DFT results

rhombohedral BrCsF<sub>6</sub> (R-3m), [0001] axis strained uniaxially by -3%; vdW-DF3-opt1; calculated energy band gap 4.1 eV
fluorite CaF<sub>2</sub>, [111] axis strained uniaxially by +0.5%; TASK; calculated energy band gap 10.5 eV [experimental value: unstrained CaF2 (fluorite, Fm-3m): band gap = 12.0 eV]
orthorhombic Hf<sub>3</sub>SiSn (Cmmm); LDA; calculated energy band gap 0.0 eV
monoclinic Mg<sub>2</sub>O<sub>3</sub>Ta (C2/m); r2SCAN (remark: doubtful: a missing or small moment may come from starting with too little spin, or none); calculated energy band gap 0.0 eV